Computed values

With r²SCAN, we obtain for an additional Ar atom in a-Ti₃₇Al₂₇C₃₆ (zero-point energy omitted, average of the model structures) (remark: not checked against measurements; a saddle's energy may be too low, if the glass itself settled; an unconverged hop may be higher; leaves out a cell with no converged saddle; for H in metallic glasses such barriers are mostly above the measured ones; a learned potential made the glass) an activation energy of permeation (per atom, from Ar gas) of 6.64 eV.
Calculations on Sb at the Mo(110)/TiN(001) coincidence interface (Γ = 1/0.84 atoms/nm², 12:10 interface supercell, twisted by 26.2°, TiN lattice strained -1.9% and -4.1%) with GGA-PBEsol (remark: not checked against measurements; an idealized interface, with no sites tried inside the TiN) yield a segregation energy from a substitutional site in bulk Mo (negative if bound) (most stable site) of -0.84 eV.
Calculations on an In atom (bonded to 5 O and 1 H; to 6 O without the defect; 2.16 Å from the defect) at an O vacancy holding one H (charge +1; as H on metal; the missing O was bonded to 2 In and 1 Ga; nearest metals Ga at 1.8 Å, In at 2.2 Å, In at 2.3 Å, In at 3.6 Å and Ga at 3.7 Å) in amorphous In-Ga-Zn oxide (In:Ga:Zn = 3:2:1) with HSE06 on r²SCAN geometries (remark: such values missed their lab check, which had only other elements; a learned potential made the glass) yield a quadrupole coupling C_Q of ¹¹⁵In of -242 MHz.
With HSE06, we obtain for the F-Ga pair (F_C–Ga_Si) in 4H-CSi (charge-state-specific ground-state geometry) (remark: not checked against measurements) a relaxation volume (charge +2, Fermi level at the valence band top) of 7.3 Å³, a relaxation volume (charge +2, Fermi level at the conduction band bottom) of 8.0 Å³, a slope of the formation energy with tensile biaxial strain in the (001) plane (charge +2, Fermi level at the valence band top) of -233 meV/%, a slope of the formation energy with tensile strain under uniaxial stress along [100] (charge +2, Fermi level at the valence band top, minimum over orientations) of -93 meV/% and a slope of the formation energy with tensile strain under uniaxial stress along [100] (charge +2, Fermi level at the valence band top, maximum over orientations) of -90 meV/%.
Calculations on substitutional Ce on the Ga site in ordered Ga₀.₂₅Al₀.₇₅P [P-43m] (alloy with an ordered atomic arrangement) with r²SCAN yield a unpaired electrons (charge +1) of 0.0, a unpaired electrons (charge 0) of 1 and a local moment on the Ce atom (charge 0, in its PAW sphere) of 0.94 μB.
With HSE06, we obtain for Zr on Ga's site next to a vacancy of O in beta-Ga2O3 [C2/m] (on the Ga site with 6 O neighbours at a mean 2.00 Å and the O site with 4 Ga neighbours at a mean 2.01 Å, net spin 1 μB at charge +2 and 0 μB at charge +1, in a metastable form at charge +2 and +1) (remark: one charge is never the lowest (negative U); the pair isn't bound at some charges) a transition level above valence band (+2/+1) of 2.31 eV and a transition level below conduction band (+2/+1) of 1.89 eV.
Calculations on the gas-phase dissociation MoCp(NO) → MoCp + NO with CCSD(T)//ωB97X-D3(BJ) (remark: not checked against measurements; a large triples correction; a ground state's spin is unsure) yield a bond dissociation energy at 0 K of 3.57 eV.
Calculations on P on Si's site near the interface of SiO2 on the polar faces of 4H-SiC (1.4 Å into the 4H-SiC from interface 2, the C face, (000-1), of 4H-SiC against SiO2, at a site bonded to 4 C) with TASK (remark: one site in one model; one charge is only metastable; the same calculation in HSE06 missed its lab check) yield a transition level above valence band of 4H-SiC (+1/-1) of 3.86 eV.
Calculations on substitutional Fe on the Mg site in ordered Mg₀.₂₅Zn₀.₇₅Se [P-43m] (alloy with an ordered atomic arrangement) with r²SCAN with HSE06 band edges (remark: this method missed its lab check on levels) yield a zero phonon line (electron capture at charge +1) of 1.65 eV, a relaxation energy (electron capture at charge +1) of 0.23 eV, a mean phonon energy (electron capture at charge +1) of 24 meV, a lower bound on the Huang Rhys factor (electron capture at charge +1) of 9.7, a classical barrier to nonradiative capture (electron capture at charge +1) of 2.19 eV and an emission width at 300 K (electron capture at charge +1) of 0.27 eV.
Calculations on the aqueous cleavage of the Si-O bond of Si(OH)3-OC2H5 (a cluster model of deposited SiO2) by HF with H3O⁺ (3 more waters included explicitly, 1 mol dm⁻³ etchant with its components already associated, proceeds associatively) with r²SCAN-D4/SMD//B3LYP-D4 (remark: this method missed its lab check) yield a Gibbs energy barrier at 25 °C (largest rise from the reactants or any minimum reached first) of 55.1 kJ/mol and a log10 of the Eyring rate per bond in s⁻¹ (25 °C, 1 mol/L of preassociated etchant) of 3.1.
With transition-state theory on rev-vdW-DF2 with r²SCAN+rVV10's prefactor, we obtain for an isolated Mg atom adsorbed on the basal plane of single-layer 1T-PtSe₂ (remark: the same calculation in r2SCAN+rVV10 missed its lab check on barriers) a rate per path of hopping in the easiest direction (25 °C) of 1.9e+09 s⁻¹, a rate per path of hopping in the easiest direction (100 °C) of 9.8e+09 s⁻¹, a rate per path of hopping in the easiest direction (250 °C) of 6.3e+10 s⁻¹ and a rate per path of hopping in the easiest direction (400 °C) of 1.8e+11 s⁻¹.
With dielectric-dependent range-separated hybrid r²SCAN, we obtain for Re substitutional at the Sn site of freestanding single-layer 1T-SnS₂ (remark: such values missed their lab check) a transition level above valence band (+1/0) of 0.84 eV, a transition level below conduction band (+1/0) of 2.74 eV, a transition level relative to the vacuum level (+1/0) of -7.18 eV, a transition level above valence band (0/-1) of 2.61 eV, a transition level below conduction band (0/-1) of 0.97 eV and a transition level relative to the vacuum level (0/-1) of -5.41 eV.